Q: What does r2SCAN meta-GGA give for a Ga atom (with a share of the trapped electrons; neighbours O at 1.89, 1.90 and 1.95 Å; nearest metal Zn at 2.42 Å; 1.75 Å from the defect) at an O vacancy (charge 0; the missing O was bonded to 1 In, 1 Ga and 1 Zn; nearest metals Zn at 1.7 Å, Ga at 1.7 Å, In at 2.5 Å, Ga at 2.6 Å and In at 2.9 Å) in amorphous InGaZnO4 (remark: such values missed their lab check; a learned potential made the glass; includes a lasting rearrangement of the glass; the sign means little, as η is near 1)?
A: The ⁷¹Ga NMR quadrupolar coupling parameter C_Q is 16.4 MHz and the quadrupole asymmetry parameter η is 0.91.